Simulation summary

| Formula | Case | Method | Remark | Result |
|---|---|---|---|---|
| amorphous Si3N4 with 4.3 NH2 and 4.3 NH per nm² | C atom (in C4F5; bonded to 2 C and F; C-C 1.35 to 1.43 Å, C-F 1.36 Å) of reacted hexafluorobutadiene (split into C4F5 (on N) and F (on Si)), coverage 0.86 per nm² | HSE06 ΔSCF on r2SCAN+rVV10 geometries | not checked against measurements; one small patch, and a learned potential made the glass; the surface is metastable, as it has a lower form; other products may be lower | core-level C 1s binding-energy shift (relative to C bonded to 2 C and F in gaseous C4F6) -3.69 eV |
| hydroxylated monoclinic HfO2(-111), with 2.3 terminal OH and 2.3 bridging OH per nm² | C atom (bonded to 3 C and Hf; one of 2 alike) of intact adsorbed Hf(MeCp)2Me(OMe), coverage 0.76 per nm² | r2SCAN ΔSCF on r2SCAN+rVV10 geometries | not checked against measurements | core-level C 1s binding-energy shift (relative to C bonded to 3 C and Hf in gaseous Hf(MeCp)2Me(OMe)) -0.28 eV; initial-state part of the C 1s shift (relative to C bonded to 3 C and Hf in gaseous Hf(MeCp)2Me(OMe)) 0.61 eV; final-state (screening) part of the C 1s shift (relative to C bonded to 3 C and Hf in gaseous Hf(MeCp)2Me(OMe)) -0.89 eV |
| bare, unpassivated amorphous InGaZnO4 | C atom (in C6H18N3Ti; bonded to 3 H and N; one of 6 alike) of reacted Ti(NMe2)4 (split into C6H18N3Ti (on O and Zn) and C2H6N (on Ga)), 0.86 nm⁻² coverage | r2SCAN ΔSCF on r2SCAN+rVV10 geometries | not checked against measurements; one small patch, and a learned potential made the glass; other products may be lower | core-level C 1s binding-energy shift (relative to C bonded to 3 H and N in gaseous Ti(NMe2)4) 0.94 eV; initial-state part of the C 1s shift (relative to C bonded to 3 H and N in gaseous Ti(NMe2)4) 1.97 eV; final-state (screening) part of the C 1s shift (relative to C bonded to 3 H and N in gaseous Ti(NMe2)4) -1.03 eV |
| dried a-SiO2 with strained, exposed Si atoms and 1.4 free OH groups per nm² | C atom (bonded to 3 H and Si; C-Si 1.85 Å) of intact adsorbed SiMe2(NMe2)2, 0.69 nm⁻² coverage | r2SCAN ΔSCF on r2SCAN+rVV10 geometries | not checked against measurements; one small patch, and a learned potential made the glass; the surface is metastable, as it has a lower form | core-level C 1s binding-energy shift (relative to C bonded to 3 H and Si in gaseous SiMe2(NMe2)2) 1.17 eV; initial-state part of the C 1s shift (relative to C bonded to 3 H and Si in gaseous SiMe2(NMe2)2) 1.86 eV; final-state (screening) part of the C 1s shift (relative to C bonded to 3 H and Si in gaseous SiMe2(NMe2)2) -0.69 eV |